First-principles data

1. hexagonal TaN (tantalum mononitride) (P-6m2), freestanding 1.76-nm-thick (11-20)-oriented thin film, 12 ML thick: PBEsol on rescaled r2SCAN geometries (remark: not checked against measurements) excess energy over the bulk crystal (0 K) 0.263 eV/atom, excess energy per nominal surface area (0 K) 3.47 J/m²
2. hexagonal Ru (ruthenium metal) (P63/mmc), freestanding 1.49-nm-thick (0001)-oriented thin film, 7 ML thick: PBEsol on rescaled r2SCAN geometries (remark: not checked against measurements) excess energy over the bulk crystal (0 K) 0.339 eV/atom, excess energy per nominal surface area (0 K) 3.02 J/m²
3. W (Im-3m), free-standing 1.35 nm thick (110) film, 6 atomic layers: RPBE on rescaled r2SCAN geometries (remark: not checked against measurements) excess energy over the bulk crystal (0 K) 0.465 eV/atom, excess energy per nominal surface area (0 K) 3.09 J/m²
4. cubic Pt (platinum) (Fm-3m), freestanding 0.9-nm-thick (111)-oriented thin film, 4 ML thick: r2SCAN on rescaled PBEsol geometries (remark: not checked against measurements) excess energy over the bulk crystal (0 K) 0.349 eV/atom, excess energy per nominal surface area (0 K) 1.66 J/m²
5. tetragonal Al3Ti (titanium trialuminide) (I4/mmm), freestanding 0.79-nm-thick (101)-oriented thin film, D022 structure, 9 atomic layers, both faces Al-terminated and cut 0.87 Å above the next Al layer: r²SCAN (remark: not checked against measurements) excess energy over the bulk crystal (0 K, surplus atoms referred to Al metal) 0.413 eV/atom, excess energy per nominal surface area (0 K, surplus atoms referred to Al metal) 1.66 J/m²
6. cubic Cu (copper) (Fm-3m), suspended 0.92 nm diameter [100]-oriented nanowire, periodic cell containing 21 atoms: r²SCAN (remark: not checked against measurements) excess energy over the bulk crystal (0 K) 0.595 eV/atom, excess energy per nominal surface area (0 K) 1.93 J/m²
7. CoSi2 (Fm-3m), free-standing 4.91 nm thick (111) film, 48 atomic layers, both faces Si-terminated and cut 0.77 Å above the next Co layer: PBEsol on rescaled r2SCAN geometries (remark: not checked against measurements) excess energy over the bulk crystal (0 K) 0.055 eV/atom, excess energy per nominal surface area (0 K) 1.73 J/m²
8. cubic Al3Sc (scandium trialuminide) (Pm-3m), freestanding 1.02-nm-thick (100)-oriented thin film, 5-layer slab, Al-terminated on both sides: r²SCAN (remark: not checked against measurements) excess energy over the bulk crystal (0 K, surplus atoms referred to Al metal) 0.284 eV/atom, excess energy per nominal surface area (0 K, surplus atoms referred to Al metal) 1.36 J/m²
9. cubic AlIr (Pm-3m), freestanding 0.64-nm-thick (110)-oriented thin film, 3 ML thick: RPBE on rescaled r2SCAN geometries (remark: not checked against measurements) excess energy over the bulk crystal (0 K) 0.488 eV/atom, excess energy per nominal surface area (0 K) 1.81 J/m²
10. orthorhombic TiSi2 (titanium disilicide) (Fddd), suspended 0.75 nm diameter [100]-oriented nanowire, a < b < c setting, 15 atoms per wire unit cell, composition Ti5Si10: RPBE on rescaled r2SCAN geometries (remark: not checked against measurements; partly reconstructed from the ideal cut) excess energy over the bulk crystal (0 K) 0.725 eV/atom, excess energy per nominal surface area (0 K) 1.52 J/m²
11. cubic Al (aluminum) (Fm-3m), freestanding 0.42-nm-thick (110)-oriented thin film, 3 ML thick: r²SCAN (remark: not checked against measurements) excess energy over the bulk crystal (0 K) 0.508 eV/atom, excess energy per nominal surface area (0 K) 1.09 J/m²
12. tetragonal MoSi2 (molybdenum disilicide) (I4/mmm), suspended 0.56 nm diameter [100]-oriented nanowire, 6 atoms/cell, cell formula Mo2Si4: r²SCAN (remark: not checked against measurements; partly reconstructed from the ideal cut) excess energy over the bulk crystal (0 K) 1.513 eV/atom, excess energy per nominal surface area (0 K) 2.56 J/m²
13. cubic Ir (iridium) (Fm-3m), freestanding 1.35-nm-thick (100)-oriented thin film, 7 ML thick: RPBE on rescaled r2SCAN geometries (remark: not checked against measurements) excess energy over the bulk crystal (0 K) 0.355 eV/atom, excess energy per nominal surface area (0 K) 2.63 J/m²
14. hexagonal Co (cobalt) (P63/mmc), suspended 0.61 nm diameter [2-1-10]-oriented nanowire, periodic cell containing 7 atoms: r2SCAN on rescaled PBEsol geometries (remark: not checked against measurements) excess energy over the bulk crystal (0 K) 1.162 eV/atom, excess energy per nominal surface area (0 K) 2.71 J/m²
15. cubic NiSi2 (nickel disilicide) (Fm-3m), suspended 0.43 nm diameter [100]-oriented nanowire, 6 atoms/cell, cell formula Ni2Si4: RPBE on rescaled r2SCAN geometries (remark: not checked against measurements; partly reconstructed from the ideal cut) excess energy over the bulk crystal (0 K) 1.088 eV/atom, excess energy per nominal surface area (0 K) 1.39 J/m²
16. cubic NiAl (nickel monoaluminide) (Pm-3m), suspended 1.49 nm diameter [111]-oriented nanowire, 74 atoms/cell, cell formula Al37Ni37: RPBE on rescaled r2SCAN geometries (remark: not checked against measurements) excess energy over the bulk crystal (0 K) 0.329 eV/atom, excess energy per nominal surface area (0 K) 1.62 J/m²
17. tetragonal WSi2 (tungsten disilicide) (I4/mmm), freestanding 1.95-nm-thick (001)-oriented thin film, 15 atomic planes, both surfaces ending in Si 1.29 Å above the adjacent W plane as cut: PBEsol on rescaled r2SCAN geometries (remark: not checked against measurements) excess energy over the bulk crystal (0 K) 0.242 eV/atom, excess energy per nominal surface area (0 K) 2.82 J/m²
18. cubic Ta (tantalum metal) (Im-3m), freestanding 0.66-nm-thick (100)-oriented thin film, 4 ML thick: PBEsol on rescaled r2SCAN geometries (remark: not checked against measurements) excess energy over the bulk crystal (0 K) 1.018 eV/atom, excess energy per nominal surface area (0 K) 3.03 J/m²
19. cubic RuSi (ruthenium monosilicide) (Pm-3m), freestanding 1.02-nm-thick (100)-oriented thin film, 7-layer slab, Si-terminated on both sides: r²SCAN (remark: not checked against measurements; magnetic here, unlike the bulk, perhaps spuriously) excess energy over the bulk crystal (0 K, surplus atoms referred to diamond Si) 0.350 eV/atom, excess energy per nominal surface area (0 K, surplus atoms referred to diamond Si) 2.31 J/m²
20. tetragonal TaAs (tantalum arsenide) (I41md), freestanding 0.45-nm-thick (112)-oriented thin film, 4 atomic layers thick, inequivalent surfaces, Ta termination on top: RPBE on rescaled r2SCAN geometries (remark: not checked against measurements) excess energy over the bulk crystal (0 K) 0.560 eV/atom, excess energy per nominal surface area (0 K) 1.14 J/m²
21. TiN (Fm-3m), free-standing 3.06 nm thick (111) film, 25 atomic layers, both faces Ti-terminated: PBEsol on rescaled r2SCAN geometries (remark: not checked against measurements) excess energy over the bulk crystal (0 K, surplus atoms referred to Ti metal) 0.070 eV/atom, excess energy per nominal surface area (0 K, surplus atoms referred to Ti metal) 1.83 J/m²
22. tetragonal TaP (tantalum phosphide) (I41md), freestanding 2.28-nm-thick (001)-oriented thin film, 16 atomic layers thick, inequivalent surfaces, Ta termination on top: RPBE on rescaled r2SCAN geometries (remark: not checked against measurements) excess energy over the bulk crystal (0 K) 0.199 eV/atom, excess energy per nominal surface area (0 K) 2.27 J/m²
23. hexagonal WC (tungsten carbide) (P-6m2), freestanding 1.26-nm-thick (10-10)-oriented thin film, 10 atomic layers thick, inequivalent surfaces, C termination on top: r²SCAN (remark: not checked against measurements; magnetic here, unlike the bulk, perhaps spuriously) excess energy over the bulk crystal (0 K) 0.404 eV/atom, excess energy per nominal surface area (0 K) 3.91 J/m²
24. cubic CoSi (cobalt monosilicide) (P213), suspended 0.43 nm diameter [100]-oriented nanowire, 6 atoms/cell, cell formula Co3Si3: PBEsol on rescaled r2SCAN geometries (remark: not checked against measurements; partly reconstructed from the ideal cut) excess energy over the bulk crystal (0 K) 1.647 eV/atom, excess energy per nominal surface area (0 K) 2.68 J/m²